Calculated properties

Formula  Space group  System  Functional  Remark  Result
aqueous cleavage of the Sn-O bond of Sn(OH)3-OGa(OH)2(H2O) (a cluster model of an oxide of In, Ga, Zn or Sn, such as IGZO or ITO) by HCl  -  3 further explicit waters, etchant at 1 mol/L, its parts already together, a path on which the metal first binds the new group  ωB97M-V/SMD//B3LYP-D4  this method missed its lab check; includes the metal's uptake of water; the metal may hold too few waters; forms with a further bridge, which can be much lower, were left out  reactant complex (RC) electronic energy relative to infinitely separated reactants -157.5 kJ mol⁻¹; electronic energy ΔE of the first TS (formation of the tin-chlorine bond) with the isolated reactants as zero -113.3 kJ mol⁻¹; first-intermediate electronic energy (after the metal binds a new group other than water, before bond cleavage) referenced to the reactants at infinite separation -151.1 kJ mol⁻¹; TS2 electronic energy (2 × H transfer, vs. free reactants) -124.7 kJ mol⁻¹; IM2 electronic energy vs. isolated reactants (non-water ligand added to metal, target bond unbroken) -178.4 kJ mol⁻¹; TS3 electronic energy (Sn-O bond breaks, vs. free reactants) -125.5 kJ mol⁻¹
H/Si(100)-(2×1) (two H per dimer, one on each atom)  -  one impact of a neutral 25 eV Ar atom, incident along the normal, on a line that passes 0.35 Å from H 1.4 Å above the top and 0.28 Å from Si at the top, slab at 0 K, depths below the host's highest atom, negative above it  r2SCAN molecular dynamics  one trajectory, not a mean  potential energy change at 1.2 fs 0.00 eV; potential energy change at 7.1 fs 0.15 eV; potential energy change at 13.1 fs 1.11 eV; potential energy change at 19.6 fs 3.00 eV; potential energy change at 26 fs 5.33 eV; potential energy change at 33.2 fs 10.71 eV
rutile SnO2  P42/mnm  Vac(Sn)-Nb(Sn) pair, charge -3, atom: Nb with 6 O at 1.82 to 2.17 Å, part of the defect  r2SCAN ΔSCF  such values missed their lab check, which had only other elements  Nb 3d core-level binding energy shift relative to substitutional Nb on the Sn site in charge state +1 -2.18 eV; Nb 3d BE shift due to initial-state effects, relative to the Nb-on-Sn defect at q = +1 -2.44 eV; final-state relaxation contribution to the Nb 3d BE shift (reference: Nb on the Sn sublattice at charge +1) 0.26 eV
gaseous SnMe(OH)2  -  name: dihydroxo(methyl)tin  binary-encounter-Bethe (BEB) theory on Hartree-Fock orbitals with an ωB97M-V threshold  not checked against measurements  total electron-impact ionization cross section Q_ion(70 eV) 9.94 Å²; total electron-impact ionization cross section Q_ion(100 eV) 9.80 Å²; total electron-impact ionization cross section Q_ion(200 eV) 7.93 Å²; total electron-impact ionization cross section Q_ion(500 eV) 4.73 Å²; total electron-impact ionization cross section Q_ion(1000 eV) 2.88 Å²
2H-WSe2  -  Ni(W) defect  r2SCAN+rVV10  -  Q_Bader(Ni), q = +1 0.39 e; Q_Bader(Ni), q = -1 0.37 e
AlN  -  Au(Al) defect  hybrid DFT (HSE06)  spin-orbit coupling matters here, and is left out; less sure for a partly filled d or f shell; the host's gap may be too narrow  (+1/0) defect level above the top of the valence band 1.17 eV; (+1/0) defect level below the bottom of the conduction band 4.43 eV; (0/-1) defect level above the top of the valence band 1.95 eV; (0/-1) defect level below the bottom of the conduction band 3.65 eV; (-1/-2) defect level above the top of the valence band 2.76 eV; (-1/-2) defect level below the bottom of the conduction band 2.84 eV
a-InGaZnO4 obtained at a quenching rate of 270 K ps⁻¹  -  O atom (bonded to 1 Ga and 3 Zn; 3.84 Å from the defect) at interstitial H (charge -1; as H on metal; nearest metals In at 1.8 Å, Zn at 2.0 Å, Zn at 2.5 Å, Ga at 3.2 Å and Zn at 3.2 Å)  HSE06 on r2SCAN geometries  such values missed their lab check; a learned potential made the glass; usually not the lowest form at this charge; includes a lasting rearrangement of the glass  C_Q(¹⁷O) 2.46 MHz
amorphous Al2O3 with 7.2 OH/nm²  -  reaction O-H* + MoCl5 → O-MoCl4* + HCl at a full inhibitor layer of acetylacetone (enol) (bound by Hacac + OH* → C5H7O2* + H2O; 3.6 per nm²), 1.11 nm² cell, gas at 10 Pa  transition-state theory on rev-vdW-DF2//r2SCAN+rVV10  not checked against measurements; a surface atom is drawn up, over an unknown barrier; an unconfirmed saddle; one patch of a glass that a learned potential made; the slab has a lower form; with estimated vibrations  log10 of the rate constant of the reverse reaction in s⁻¹ at 400 °C 2.6; log10 of the probability of reaction per gas-surface collision at 400 °C -15.4
layered hexagonal (held flat) ZnO with Li on 16.7% of the cation sites and B on 16.7% of the cation sites  -  stress-free, one quasi-random Zn32Li8B8O48 cell  HSE06 on r2SCAN+rVV10 geometries  not checked against measurements  valence-band maximum relative to that of the wurtzite phase, aligned at the anions 0.09 eV; CBM relative to wurtzite CBM (aligned at the anions) -0.09 eV
hydrogenated amorphous silicon, with 10% H (modelled as H12Si108)  -  reaction Si-H + H2 → Si-H + H2 of one molecule with one Si-H bond, at one 1.5 Å bond picked as typical, with the attacked Si bonded to H at 1.50, Si at 2.33, Si at 2.35 and Si at 2.48 Å, and the leaving H to 1 Si  rev-vdW-DF2 on r2SCAN+rVV10 geometries  barely checked against measurements; a learned potential made the glass; other bonds change too; probably about 0.2 eV too low, to judge by coupled cluster on molecules  barrier to reaction from the molecule's energetically most favourable state beside the bond 2.19 eV
HfSiO4/Si(001)  -  O atom (bonded to 2 Si at 1.70 to 1.72 Å and 1 Hf at 2.47 Å; 0.2 Å into the amorphous HfSiO4 from the interface) in a stack  r2SCAN ΔSCF on HSE06 geometries  atoms' shifts narrowly missed their lab check; one small model of the interface  EB − ⟨EB⟩ for O 1s (average taken inside the amorphous HfSiO4) 0.68 eV
the gas-phase dissociative electron attachment e⁻ + SnH2(NMe3) → SnH(NMe3)⁻ (as loosely held pieces) + H  -  -  PBE0-D3(BJ)//ωB97X-D3(BJ)  not checked against measurements  thermochemical threshold Eth(0 K) 2.15 eV
Nb5B6  Cmmm  -  rev-vdW-DF2  -  volume per atom 10.8 A^3/atom
Ge-substituted Pca2₁ Hf0.5Zr0.5O2, 6.25% of cation sites  -  (001) film at -2% biaxial strain, one quasi-random Hf15Zr15Ge2O64 cell, uniform polarization reversal through the tetragonal structure  r2SCAN+rVV10  this method missed its lab check; real films switch at far lower fields  theoretical intrinsic coercivity from the steepest slope of the polarization-reversal path, forward 10.4 MV/cm; intrinsic coercive field for backward switching, from the steepest slope of the energy path 11.4 MV/cm
Ir on Ru's site in amorphous Ru37Ta37N26  -  mean over sites  PBEsol on r2SCAN geometries  not checked against measurements; a learned potential made the glass; only 1 site gave a value; sites were chosen for an easy hop of the host's atom  Eb(solute–V_Ru), neighbouring pair, positive for attraction 0.06 eV; activation energy of the vacancy hop relative to that of Ru itself (difference in barriers minus vacancy binding) 0.09 eV
Ge  Fd-3m  in biaxial tension in (111), equal strains in the plane, free along its normal  RPBE  -  mean in-plane Cauchy stress at a biaxial strain of 0.8% 1.06 GPa; mean in-plane Cauchy stress at a biaxial strain of 2% 2.48 GPa; mean in-plane Cauchy stress at a biaxial strain of 4% 4.42 GPa; mean in-plane Cauchy stress at a biaxial strain of 6% 5.98 GPa; mean in-plane Cauchy stress at a biaxial strain of 8% 7.24 GPa; mean in-plane Cauchy stress at a biaxial strain of 10% 8.16 GPa
NiSb2  Pnnm  r2SCAN structure, axes c < a < b  PBEsol + Boltzmann transport with a constant mean free path  the same calculation in r2SCAN missed its lab check; the mean Hall coefficient's sign depends on the scattering that is assumed  ordinary RH (B ∥ a, B → 0, 295 K) -0.570 ×10⁻¹⁰ m³/C; ordinary low-field Hall coefficient RH for B ∥ b at 295 K (negative for electrons) 1.33 ×10⁻¹⁰ m³/C; normal Hall coefficient at 295 K in a weak magnetic field parallel to c (negative for n-type conduction) -1.42 ×10⁻¹⁰ m³/C; ordinary Hall effect (OHE) coefficient averaged over orientations at 295 K (weak field, negative for electrons) -0.220 ×10⁻¹⁰ m³/C
bare W(110) versus amorphous HfO2 with 6.7 OH per nm²  -  initial uptake of tetrakis(dimethylamido)hafnium after the inhibitor acetylacetone (enol) (100 Pa; a full layer wherever it stays), precursor at 10 Pa  transition-state theory on rev-vdW-DF2//r2SCAN+rVV10 (no better than guessing on published processes)  this method missed its lab check on sticking probabilities; first steps on ideal surfaces, not a film's selectivity; one patch of a glass that a learned potential made; the limits are for a further step that takes 1 s or no time; this approach missed its lab check on selectivity; uptake on HfO2 may be too low; uptake on W(110) may be too high  lower bound on the uptake rate on W(110) relative to that on HfO2 at 150 °C, as log10 -6.1; lower bound on the uptake rate on W(110) relative to that on HfO2 at 250 °C, as log10 -5.0; upper bound of log_10(r_W(110)/r_HfO2), r = uptake rate, at 150 °C 0.0; upper bound of log_10(r_W(110)/r_HfO2), r = uptake rate, at 250 °C 2.7
one gold atom on an unsupported, defect-free monolayer of 1H-MoTe2  -  where it lands  r2SCAN+rVV10  -  Au Bader charge -0.23 e; site-projected moment of Au (Hirshfeld scheme) 0.37 μB; spin moment of the whole cell (N↑ − N↓) 1 μB; closest Au–Te distance 2.86 Å
SiF3CH2CH3···Al(C2H5)2F product complex formed by gas-phase ligand exchange between SiF4 and Al(C2H5)3  -  singlet  PW6B95-D3(BJ)//ωB97X-D3(BJ)  not checked against measurements  enthalpy change from the free reactants at 298 K -123.5 kJ mol⁻¹
interstitial N at the NiAl(110)/Ru(0001) coincidence interface  -  one solute atom per 0.93 nm², matched at 8:15 surface cells, rotated by 30°, Ru strained by -0.2% and -2.2%  DFT (r2SCAN)  not checked against measurements; an idealized interface, with no sites tried inside the Ru; the conductor would break within itself first  free-surface segregation energy from an interstitial site in bulk NiAl (negative if bound) (solute on the Ru fracture surface) -2.52 eV
gaseous bis(ethylcyclopentadienyl)magnesium (Mg(EtCp)2)  -  Mg atom (bonded to 10 C), isolated molecule  PBEsol ΔSCF on r2SCAN+rVV10 geometries  its lab check passed, but lacked some of these elements; its calibration, in a metal, may not carry over  Mg 2p3/2 core-electron binding energy (CEBE) relative to vacuum after calibration to a single measured line 56.19 eV
CoCl2(10-14)  -  reaction Co* + 2 Cl* + H2(g) → Co vacancy + CoHCl(g) + HCl(g) at a top Co atom (originally bonded to 5 Cl), 1.49 nm² cell  rev-vdW-DF2//r2SCAN+rVV10  r2SCAN+rVV10 missed its lab check on which materials etch; a structure isn't fully relaxed; its electronic state is in doubt  total reaction energy per atom removed 3.82 eV
bare Ru(0001) surface  -  reaction Ti(NMe2)4 → Ti(NMe2)3* + NMe2* (Ti(NMe2)4 = tetrakis(dimethylamido)titanium) at a full inhibitor layer of acetic acid (bound by AcOH → C2H3O2* + ½ H2; 7.6 per nm²), 1.57 nm² cell, gas at 10 Pa  transition-state theory on rev-vdW-DF2//r2SCAN+rVV10  not checked against measurements; from a constrained structure, not a true saddle; its electronic state is in doubt; the inhibitors move aside, over an unknown barrier; with estimated vibrations  log10 of the forward rate constant from the adsorbed state (s⁻¹) at 250 °C -55.3
In2O3 glass  -  reaction In-O + H2O → In-OH + H-O of one molecule with one In-O bond, at one 2.07 Å bond picked for a low transition state and for a low product, with the attacked In bonded to 5 O, and the leaving O to 3 In at angles of 90° and 143° to the bond  PBE0-D3(BJ) on r2SCAN+rVV10 geometries  the same calculation in r2SCAN+rVV10 missed its lab check on reaction energies; a learned potential made the glass; other bonds change too; the search is unsure in glasses with a metal; the attacked bond doesn't fully break  ΔE_rxn (vs. free molecule + empty glass, negative = favourable) -0.53 eV
Ir dissolved interstitially in low-k organosilicate glass (SiCOH) with two CH3 groups for every three Si  -  charge +1, mean over cells  DFT (r2SCAN)  the glass is a bond-switching model; a saddle is unconfirmed  Q_Bader(Ir) at the saddle point of the migration path 0.41 e; transition-state total magnetic moment for migration 0 μB; d_min(Ir–X), X = any atom, migration saddle point 1.56 Å; strain energy of the amorphous host at the migration saddle point 6.37 eV
the gas-phase reaction In(SiH3)3 → In(SiH3)2 + SiH3  -  -  a collision-limit estimate on ωB97M-V//PBE0-D3(BJ)  not checked against measurements  log10 of the upper limit to the high-pressure-limit rate constant (s⁻¹) at 200 °C -10.0; log10 of the upper limit to the high-pressure-limit rate constant (s⁻¹) at 300 °C -5.0; log10 of the upper limit to the high-pressure-limit rate constant (s⁻¹) at 400 °C -1.5
isolated neutral Al–K atom pair  -  lowest electronic state found, spin-unrestricted  scalar-relativistic r2SCAN  -  mean-square total spin ⟨S²⟩ at a distance of 0.9 Å 2.07; mean-square total spin ⟨S²⟩ at a distance of 1 Å 2.02; mean-square total spin ⟨S²⟩ at a distance of 1.1 Å 2.03; mean-square total spin ⟨S²⟩ at a distance of 1.2 Å 2.03; mean-square total spin ⟨S²⟩ at a distance of 1.3 Å 2.04; mean-square total spin ⟨S²⟩ at a distance of 1.4 Å 2.04
monoclinic HfO2  -  vanadium-for-Hf substitution, net spin 2 μB at charge -1 and 3 μB at charge -2  DD-r2SCAN  such barriers missed their lab check, and real ones can be far lower  classical electron trapping barrier from configuration-coordinate potential energy curves, defect charge -1 before capture 0.04 eV; Marcus barrier height for electron trapping at the defect with charge -1 0.05 eV
the reaction Cu(acac)2* → Cu(CH3C(O)CHC(CH2)O)(acac)* + H* on Al-terminated θ-CuAl2(001)  -  acac: acetylacetonate  harmonic transition-state theory on r2SCAN+rVV10//rev-vdW-DF2  the same calculation in rev-vdW-DF2 missed its lab check on barriers; the surface itself rearranges; a bond is so stretched that an adsorbate may be little more than its pieces; it probably has a faster way to split  log10 of the reverse reaction rate per site in s⁻¹ at unit coverages and 300 °C 0.0
the aqueous equilibrium [Ru(H2O)6]²⁺ + C6H4N3⁻ ⇌ [Ru(C6H4N3)(H2O)5]⁺ + H2O  -  ligand, in any protonation state: benzotriazole  r2SCAN-D4/SMD//B3LYP-D4 with 12 explicit outer waters  the same calculation in ωB97M-V/SMD missed its lab check; the method's mean absolute error on like measurements is 1.9 log units; a structure keeps a stray imaginary mode  log K for binding at 25 °C 17.3
Ta substituting for one Si atom at a depth of 1.9 Å in Si-terminated TaSi2(10-12)  -  -  RPBE on rescaled rev-vdW-DF2 geometries  the same calculation in rev-vdW-DF2 missed its lab check on pure metals  substitutional energy of Ta at the Si site (μ_Ta and μ_Si from the pure solids) 1.71 eV; impurity segregation energy, E(this site) − E(same site type 4.2 Å deep) -0.07 eV